Computed values

Q: What does r2SCAN give for B-doped wurtzite Al0.75Sc0.25N with B on 8.33% of cation sites ((0001) film at -1% biaxial strain, one quasi-random Al32Sc12B4N48 cell, uniform polarization reversal through the layered hexagonal structure) (remark: the same calculation in r2SCAN+rVV10 missed its lab check; real films switch at far lower fields)?
A: The intrinsic coercive field from the path's steepest slope (forward) is 23.9 MV/cm and the intrinsic coercive field from the path's steepest slope (backward) is 25.8 MV/cm.

Task: estimate the PBEsol result for wurtzite GaN co-doped with Mg (33.3% of cation sites) and Ta (16.7% of cation sites) (stress-free, one quasi-random Ga24Mg16Ta8N48 cell, uniform polarization reversal through the layered hexagonal structure) (remark: the same calculation in r2SCAN+rVV10 missed its lab check; real films switch at far lower fields).
Answer: intrinsic coercive field from the path's steepest slope (forward) 10.6 MV/cm and intrinsic coercive field from the path's steepest slope (backward) 13.3 MV/cm

Q: What does r2SCAN+rVV10 give for Lu-doped wurtzite AlN with Lu on 16.7% of cation sites ((0001) film at -1% biaxial strain, one quasi-random Al40Lu8N48 cell, uniform polarization reversal through the layered hexagonal structure) (remark: this method missed its lab check; real films switch at far lower fields)?
A: The intrinsic coercive field from the path's steepest slope (forward) is 37.1 MV/cm and the intrinsic coercive field from the path's steepest slope (backward) is 36.9 MV/cm.

Q: What does LDA give for wurtzite ZnO co-doped with Li (8.33% of cation sites) and Ga (8.33% of cation sites) (stress-free, one quasi-random Zn40Li4Ga4O48 cell, uniform polarization reversal through the layered hexagonal structure) (remark: the same calculation in r2SCAN+rVV10 missed its lab check; real films switch at far lower fields)?
A: The intrinsic coercive field from the path's steepest slope (forward) is 15.3 MV/cm and the intrinsic coercive field from the path's steepest slope (backward) is 14.3 MV/cm.